ScCu₂InO₄ (No. 164); DFT-PBEsol; elastic modulus C33: 367.1 GPa; elastic modulus C44: 18.78 GPa; ν_VRH: 0.366; longitudinal acoustic velocity (polycrystalline average): 5.956 km s⁻¹; isotropic aggregate V_S: 2.742 km s⁻¹; Debye temperature from elastic constants: 390.4 K
ordered Zn₂Ge₀.₅Si₀.₅O₄ (No. 82); DFT-PBEsol; elastic modulus C33: 166.6 GPa; elastic modulus C44: 61.58 GPa; ν_VRH: 0.358; longitudinal acoustic velocity (polycrystalline average): 6.093 km s⁻¹; isotropic aggregate V_S: 2.868 km s⁻¹; Debye temperature from elastic constants: 423.7 K
YScAlN₃ (No. 156); DFT-PBEsol; elastic modulus C33: 428.9 GPa; elastic modulus C44: 124.9 GPa; ν_VRH: 0.248; longitudinal acoustic velocity (polycrystalline average): 8.570 km s⁻¹; isotropic aggregate V_S: 4.960 km s⁻¹; Debye temperature from elastic constants: 731.6 K
Be₃HgO₄ (No. 121); DFT-PBE; elastic modulus C33: 209.2 GPa; elastic modulus C44: 89.45 GPa; ν_VRH: 0.301; longitudinal acoustic velocity (polycrystalline average): 6.342 km s⁻¹; isotropic aggregate V_S: 3.385 km s⁻¹; Debye temperature from elastic constants: 537.1 K